[r²SCAN+rVV10] CdGa4Sb4Se [No. 160], (01-120) surface, top layer Se, then CdGa4Sb4, from the bulk band edges: E_vac − E_VBM = 4.71 eV
[r²SCAN with HSE06 band edges] SrHfSi3O9 [P-6c2], interstitial H, in the growth that favours it most: formation energy (charge +1, Fermi level at VBM) = -2.13 eV, formation energy (charge 0, Fermi level at VBM) = 3.07 eV, formation energy (charge -1, Fermi level at VBM) = 6.35 eV
[r²SCAN+rVV10 with HSE06 band edges] Sr2GaAlSe5 [No. 36], substitutional Pr on the Sr site, Wyckoff site 4a, (x, y, z) = (0, 0.12, 0.38), atomic chemical potentials minimizing the defect formation energy: ΔHf (EF = E_VBM + Eg/2) = -0.13 eV
[DFT-r2SCAN] UCoGa5 [No. 123], (100) surface, top layer UCoGa2, then 3 Ga and, on the other side, top layer 3 Ga, then UCoGa2: averaged surface energy E_surf = 1.46 J m⁻², mean surface stress (fxx + fyy)/2 (tension positive) = 1.2 N/m
[DFT-HSE06] β-Si3N4, defect pair of substitutional Al on the Si site and substitutional Mg on the Si site: net spin moment at charge 0 = 1 μB, net spin moment at charge -1 = 0 μB, net spin moment at charge -2 = 1 μB, net spin moment at charge -3 = 0 μB
[DFT-r2SCAN] palmierite-type Ba3Nb2O8, (0001) surface, top layer Ba, then 3 O: tensile surface stress τ averaged over in-plane directions = 0.8 N/m
[r²SCAN with HSE06 band edges] Mg3V2O8 [R-3m], Tm on Mg's site (remark: 4f levels left out): ε(+1/0) − Ev = 3.97 eV, Ec − ε(+1/0) = 1.00 eV
[r²SCAN with HSE06 band edges] PbB4O7 [No. 31], substitutional F on the O site, Wyckoff site 2a, (x, y, z) = (0, 0.76, 0.39), atomic chemical potentials minimizing the defect formation energy (remark: further charges may be stable): formation energy (charge +1, Fermi level at VBM) = -2.07 eV, formation energy (charge -1, Fermi level at VBM) = 7.66 eV